First-principles data

Q: What does DFT (PBEsol) give for defect chalcopyrite CdGa₂Te₄ in I-4 (remark: doubtful)?
A: The static dielectric constant κ is 13.3.

Q: What does DFT (PBEsol) give for half-Heusler TaFeSb in F-43m (-1% biaxial strain in the (001) plane)?
A: The static dielectric constant κ is 34.9.

Task: estimate the DFT (PBE) result for ZrO₂ in Pnma.
Answer: static dielectric constant κ 8.3
Experiment gives ZrO2 (phase not stated) a static permittivity of 25.

Task: estimate the DFT (PBEsol) result for NaMgAs in P4/nmm (-2.25% biaxial strain in the (001) plane, other dimensions held) (remark: doubtful).
Answer: static dielectric constant κ 15.3

Q: What does DFT (PBEsol) give for GaP in R-3m (+2% biaxial strain in the (11-20) plane, other dimensions held) (remark: doubtful)?
A: The static dielectric constant κ is 14.5.
Measurements on unstrained GaP (zincblende, F-43m) find a static permittivity of 11.1 (300 K).

Q: What does DFT (PBEsol) give for Ga₃PAs₂ in I-4m2 (remark: doubtful)?
A: The static dielectric constant κ is 15.2.

Task: estimate the revPBE result for 2H-SiC in P6₃mc (+3.38% shear strain between [0001] and [1-100]).
Answer: static dielectric constant κ 10.6
In the lab, unstrained SiC (6H, P63mc) shows a static permittivity of 9.66 (300 K).

Task: estimate the DFT (PBEsol) result for Li2MgC2O6 in R-3.
Answer: static dielectric constant κ 8.1